{"formula": "Al3Pd2", "sg": "P-3m1", "case": "free-standing 2.06 nm thick (0001) film, 20 atomic layers, both faces Al-terminated and cut 1.02 Å above the next Pd layer", "xc": "r2SCAN", "electronic density of states at the Fermi energy, N(EF) [states/(eV atom)]": 0.188}
{"formula": "RuSi", "sg": "Pm-3m", "case": "free-standing 3.06 nm thick (100) film, 21 atomic layers, both faces Si-terminated", "xc": "PBEsol on rescaled r2SCAN geometries", "electronic density of states at the Fermi energy, N(EF) [states/(eV atom)]": 0.266}
{"formula": "PtSi", "sg": "Pnma", "case": "free-standing 1.35 nm diameter [010] nanowire, 34 atoms per repeat, as Pt17Si17", "xc": "PBEsol + non-self-consistent spin-orbit coupling on rescaled r2SCAN geometries", "electronic density of states at the Fermi energy, N(EF) [states/(eV atom)]": 0.464}
{"formula": "MoSi2", "sg": "I4/mmm", "case": "free-standing 2.04 nm diameter [100] nanowire, 78 atoms per repeat, as Mo26Si52", "xc": "PBEsol on rescaled r2SCAN geometries", "remark": "functionals differ widely on its moments; its moments gain little, and may vanish with more k-points", "electronic density of states at the Fermi energy, N(EF) [states/(eV atom)]": 0.461}
{"formula": "Al2Cu", "sg": "I4/mcm", "case": "free-standing 0.75 nm thick (101) film, 12 atomic layers, both faces Al-terminated and cut 0.34 Å above the next Cu layer, with 4.3 Cl atoms/nm² adsorbed in an ordered layer on the top face", "xc": "RPBE on rescaled r2SCAN geometries", "density of states at the Fermi energy per conductor atom [states/(eV atom)]": 0.465}
{"formula": "amorphous Ni72Al18O10", "case": "melt-quenched, begun with parallel moments", "xc": "PBEsol", "remark": "its elements have begun to separate, so it may depend on the cell's size; a learned potential made the glass", "D(EF) [states/(eV atom)]": 1.2}
{"formula": "Mo", "sg": "Im-3m", "case": "randomly placed Rh atoms on Mo sites, 3.0 per 100 lattice sites", "xc": "LDA on PBEsol geometries", "electronic density of states at the Fermi energy, N(EF) [states/(eV atom)]": 0.68}
{"formula": "CoSi2", "sg": "Fm-3m", "case": "randomly placed Sb atoms on Si sites, 12.1 per 100 lattice sites, or 18% of the Si sites", "xc": "PBEsol", "electronic density of states at the Fermi energy, N(EF) [states/(eV atom)]": 0.29}